DFT results

formula, space group, experiment, functional, ΔEf [eV per atom]
Cs2InSnF6, Fm-3m, -, DFT (PBEsol), -2.4
calcium titanate, R-3, "CaTiO3 (perovskite, Pnma): formation enthalpy -1658.5 kJ/mol (298 K)", r2SCAN meta-GGA, -3.4
HfMn2Co3Sb3, Imm2, -, r2SCAN meta-GGA, -0.3
HfSnS3, P2_1/c, -, r2SCAN meta-GGA, -1.2
CaCo2, Fd-3m, -, r2SCAN meta-GGA, 0.2
Cs2Au, I4/mmm, -, r2SCAN+rVV10, -0.2
cobalt gallate, Fd-3m, -, r2SCAN meta-GGA, -1.8
Hg3Cd5As4Br4, Pmm2, -, r2SCAN+rVV10, -0.4
K7PuB48, Pm-3m, -, r2SCAN meta-GGA, -0.2
Mg3V2O8, Cmce, -, HSE06 hybrid DFT, -2.7
ScZrInN, P6_3mc, -, r2SCAN meta-GGA, -1.3
GaNbN2, P6_3/mmc, -, DFT (PBEsol), -0.7
ilmenite cadmium metastannate, -, -, HSE06+D3, -1.5
Cu2SbI2, R3m, -, HSE06+D3, -0.2
MoO3, Amm2, "MoO3 (orthorhombic MoO3 type, Pnma): formation enthalpy -180.3 kcal/mol (298 K)", r2SCAN+rVV10, -2.1
iridium monoboride, P-6m2, -, r2SCAN meta-GGA, -0.2
AgAuPa2N4, R-3m, -, HSE06 hybrid DFT, -1.1
Ca2Y3In3Te8, R-3m, -, r2SCAN meta-GGA, -1.3
K2Ag2ThSe4, C2/m, -, r2SCAN+rVV10, -1.3
Co4Ge3Sb6Se3, R-3, -, r2SCAN meta-GGA, -0.2
NaC6, P6/mmm, -, r2SCAN meta-GGA, 0.0
Ti5HgB8, P-6m2, -, r2SCAN meta-GGA, -1.0
Li3Sc7Ge4Mo12S42, P1, -, r2SCAN meta-GGA, -1.2
SrNiH3, P6_3/mmc, -, r2SCAN meta-GGA, -0.4